Simulation summary

- Ga4Al3As7 [R3]: LAK (remark: doubtful: the result may owe much to the strain of another method's geometry) me* 0.11 m_0
- tetragonal Rb₂GeBr₂I₂ [I4/mmm], (001) plane strained biaxially by +2%: r2SCAN me* 0.22 m_0